First-principles data

Crystal; Space group; Theory; Remark; Result; measured
tetragonal AlBeGaSe4; I-4; DFT-r2SCAN; -; "electric field gradient Vzz at Se -21.0 ×10²¹ V/m²; η of the EFG at Se 0.61"; -
monoclinic Ba3CuGa2; C2/c; DFT-r2SCAN; -; "number of 5p electrons per barium atom in filled states 6.0; DOS-weighted average of E − EF over occupied Ba 5p states -14.28 eV; number of 3d electrons per copper atom in filled states 9.8; DOS-weighted average of E − EF over occupied Cu 3d states -2.96 eV; number of 4s electrons per gallium atom in filled states 1.4; DOS-weighted average of E − EF over occupied Ga 4s states -6.07 eV"; -
Fe4Ni7Rh; P-1; DFT-r2SCAN; -; "elastic tensor component C24 -36.5 GPa; elastic tensor component C25 2.5 GPa; elastic tensor component C26 0.1 GPa; elastic tensor component C34 10.5 GPa; elastic tensor component C35 9.4 GPa; elastic tensor component C36 -9.6 GPa"; -
rhombohedral Cu3Na3P2; R-3m; DFT-HSE06; -; computed electronic band gap 1.0 eV; -
triclinic C14H14F2N2NiO10S2; P-1; r²SCAN+rVV10; -; mean atoms-in-molecules (AIM) charge on F -0.69 e; -
orthorhombic Se2SnSr; Pmn21; r²SCAN+rVV10; -; "electron m* (∥ c) 0.13 m_e; effective electron mass in the a direction 0.27 m_e; b-axis electron effective mass 10 m_e"; -
Pd9Au2Sn; P4/mmm; DFT-r2SCAN; -; "unscreened free-carrier plasma energy ħω_p 3.96 eV; smallest principal Drude plasma energy ħω_p 3.56 eV; negative of the ratio of the real to the imaginary part of the permittivity at 633 nm 0.65; solar-weighted absorptance of an optically thick sample 31 %; visible light transmission (VLT) through a 10 nm film 28 %; hyperbolic bandwidth 0.00 eV"; -
hexagonal PdSi2Y3Zn3; P-62m; DFT-r2SCAN; -; "number of 4d electrons per yttrium atom in filled states 2.3; DOS-weighted average of E − EF over occupied Y 4d states -2.37 eV; number of 4d electrons per palladium atom in filled states 9.4; DOS-weighted average of E − EF over occupied Pd 4d states -3.26 eV; number of 3d electrons per zinc atom in filled states 10; DOS-weighted average of E − EF over occupied Zn 3d states -7.27 eV"; -
rhombohedral CaCl8Na3Tl3; R-3m; r²SCAN+rVV10; -; "electric field gradient Vzz at Ca 0.50 ×10²¹ V/m²; η of the EFG at Ca 0.00; Ca quadrupolar coupling constant CQ (absolute value) 0.490 MHz; highest Ca NQR frequency 0.105 MHz"; -
orthorhombic Ag5GaY6; Cmmm; DFT-r2SCAN; -; "shortest Y–Ga bond length 3.12 angstrom; shortest Y–Ag bond length 3.13 angstrom"; -
tetragonal Ge3Ni4Y2Zn; P-4m2; DFT-r2SCAN; -; formation enthalpy -0.7 eV atom⁻¹; -
MnO2; R-3m; r²SCAN+U+rVV10; -; formation enthalpy -1.8 eV atom⁻¹; MnO2 (Braunstein): formation enthalpy -520 kJ/mol, or -1.8 eV/atom (298 K)
orthorhombic FHMgO; P212121; r²SCAN shifted to the HSE06 gap; -; "lowest photon energy with direct absorption coefficient α_dir ≥ 1 μm⁻¹ 7.77 eV; computed E_onset − Eg 0.08 eV; lowest photon energy with direct absorption coefficient α_dir ≥ 10 μm⁻¹ 8.61 eV; α at 589 nm (direct transitions only) 0.00 per μm; photovoltaic efficiency limit of a 0.5 μm film from direct optical transitions 0.0 %"; -
orthorhombic OTi2Zr; Cmmm; DFT-r2SCAN; metallic, and in good metals electrons carry most of the heat; "electronic thermal conductivity LσT at 300 K (Wiedemann–Franz) 25 W/m-K; ratio of bulk modulus to shear modulus 1.56; speed of sound (longitudinal) 7.04 km/s; transverse acoustic velocity 4.14 km/s; average sound velocity 4.58 km/s; ΘD 556 K; amorphous limit of the lattice thermal conductivity 1.4 W/m-K"; -
tetragonal In2S2Se; I41md; r²SCAN+rVV10; -; CBM effective mass 0.28 m_e; -
monoclinic AsMnS4; C2/m; r²SCAN+rVV10; -; elastic tensor component C46 -8.2 GPa; -
monoclinic Ag8S2Se; C2/m; DFT-r2SCAN; -; "electric field gradient Vzz at Se -29.7 ×10²¹ V/m²; η of the EFG at Se 0.12; electric field gradient Vzz at S -7.01 ×10²¹ V/m²; η of the EFG at S 0.26; S quadrupolar coupling constant CQ (absolute value) 11.8 MHz; highest S NQR frequency 5.95 MHz"; -
Fe5P6TeO24; P1; r²SCAN+U; -; net magnetization 0.1 μB/atom; -
La2AgAl; P4/mmm; DFT-r2SCAN; -; "Fermi-level DOS projected onto La 5d orbitals (per eV per La atom) 1.07; Fermi-level DOS projected onto La 4f orbitals (per eV per La atom) 0.096; Fermi-level DOS projected onto Ag 4d orbitals (per eV per Ag atom) 0.074; Fermi-level DOS projected onto Al 3p orbitals (per eV per Al atom) 0.46"; -
C6H16Cl4N2Pb; P21/c; r²SCAN+rVV10 shifted to the HSE06 gap; -; "static refractive index n(0) 1.74; high-frequency dielectric constant ε∞ 3.03; refractive index at 589 nm 1.78; static electronic birefringence 0.037; birefringence (λ = 589 nm) 0.046; Abbe number Vd 26"; -
cubic Mn3P6Pd20; Fm-3m; DFT-r2SCAN; metallic, and in good metals electrons carry most of the heat; "ratio of bulk modulus to shear modulus 4.13; speed of sound (longitudinal) 4.84 km/s; transverse acoustic velocity 2.07 km/s; average sound velocity 2.34 km/s; ΘD 283 K; amorphous limit of the lattice thermal conductivity 0.83 W/m-K"; -
trigonal CeO8P2Rb3; P-3m1; r²SCAN+U; -; net magnetization 0.1 μB/atom; -
hexagonal Ba2Mn2OSb2; P63/mmc; r²SCAN with spin–orbit coupling; -; "magnetocrystalline anisotropy constant 0.32 MJ/m³; magnetic anisotropy energy (MAE) 0.19 meV per magnetic atom"; -
NaAgPdSe2; Cmc21; DFT-r2SCAN; -; "shortest Pd–Se bond length 2.48 angstrom; shortest Ag–Se bond length 2.70 angstrom; shortest Na–Se bond length 3.00 angstrom"; -